DFT results

Compound, Symmetry, Theory, Result
monoclinic NaCa₂SbCl₈, P2/m, r²SCAN+rVV10, EFG tensor eigenvalue Vzz for Na -0.51 ×10²¹ V/m²; EFG asymmetry (Na) 0.84; magnitude of CQ(Na) 1.29 MHz; highest pure quadrupole resonance frequency of sodium 0.714 MHz; EFG tensor eigenvalue Vzz for Ca -0.89 ×10²¹ V/m²; EFG asymmetry (Ca) 0.36
monoclinic RbSn₄S₈, C2/m, r²SCAN+rVV10, L* (CIELAB colour) 48; CIELAB a* -1; yellowness (b*) -8; chroma (C*ab) 8
monoclinic Ni₃In₄, C2/m, r2SCAN meta-GGA, avg. Bader charge (Ni) -0.44 e; avg. Bader charge (In) 0.33 e
monoclinic C₄H₆CoO₆, P2₁/c, HSE06 hybrid DFT, largest unsigned sphere-projected magnetic moment among cobalt sites 2.62 Bohr magnetons